Compound	Symmetry	Functional	Calculated smallest direct gap [eV]
half-Heusler TiIrAs	F-43m	vdW-DF3-opt1	0.749